Computed values

## Pt in place of one Si atom 4.5 Å below the Si-terminated hexagonal MoSi2(10-11) surface
r2SCAN+rVV10 on rescaled rev-vdW-DF2 geometries results
remark: the same calculation in rev-vdW-DF2 missed its lab check on pure metals
reaction energy ΔE for host + Pt(s) → Pt-substituted host + Si(s): 1.43 eV

## TiO2:Sc,F (rutile, 2 Sc_Ti + 2 F_O in 8 f.u.), lowest-energy configuration found, zero stress, space group P1
r2SCAN+rVV10 results
remark: not checked against measurements
average Sc–ligand bond length: 2.061 Å
shortest Sc bond length: 1.973 Å
ECoN(Sc): 5.9
maximum displacement of scandium atoms from their ideal sites: 0.10 Å
average Ti–ligand bond length: 1.940 Å
shortest Ti bond length: 1.791 Å

## CsTe2O6 (Fd-3m), r2SCAN structure
HSE results
remark: its Fermi surface is small, so slight doping could change this greatly
ρλ at constant λ: 166 ×10⁻¹⁶ Ω m²

## a vacancy of Se beside a vacancy of Se across the layer in free-standing monolayer 1T-ZrSe2
r2SCAN+rVV10 results
remark: depends on the cell's size; the same atoms are lower as another defect; not checked against measurements
Eb for neutral pair from neutral constituents (energy released on pairing): -0.64 eV

## amorphous Si3N4 with 4.3 NH2 and 4.3 NH per 100 Å² of surface, reaction SiMe2Cl2 → SiC2H6Cl* + Cl* (SiMe2Cl2 = dichlorodimethylsilane), 10 Pa gas pressure, 1.16 nm² cell
transition-state theory on HSE06-D3(BJ)//r2SCAN+rVV10 results
remark: r2SCAN+rVV10 missed its lab check on sticking probabilities; its edge-sharing tetrahedra may be unusually reactive; one patch of a glass that a learned potential made; the slab has a lower form; with estimated vibrations
base-10 logarithm of the unimolecular rate constant from the adsorbed state in s⁻¹ at 250 °C: 4.0

## gas-phase dissociation FeCp(OH) → FeCp + OH
PBE0-D3(BJ)//ωB97X-D3(BJ) results
remark: not checked against measurements; a ground state's spin is unsure
0 K bond dissociation energy: 4.37 eV

## reaction SiF* + H* → HF* + Si* on Si-terminated C54-TiSi2(111)
RPBE//rev-vdW-DF2 results
remark: not checked against measurements; the surface itself rearranges
energy of reaction with all species adsorbed separately: 1.02 eV

## the gas-phase reaction SiCl3(CH2CH2CH3) + SiH3OSiOSiH3 → SiCl(OSiH3)2(SiCl2(CH2CH2CH3)), second reactant: a molecular model of a twofold Si, which is a silylene; surface modeled: silica
ωB97X-D3(BJ) results
distance between the Si and Cl atoms of the reacting bond in the first reactant: 2.04 Å
MBO(Si–Cl) for the reacting bond in the first reactant: 1.20
Hirshfeld charge of Si in the first reactant: 0.36 e